First-principles data

According to EAM (force field), NiAg in No. 123 (remark: without LO-TO splitting) has a highest-frequency Γ mode without LO–TO splitting of 223 1/cm.

At the PBE level, WTiO4 in Cmmm (+1% uniaxial strain along [001]) shows a volume per atom of 11 Å³/atom.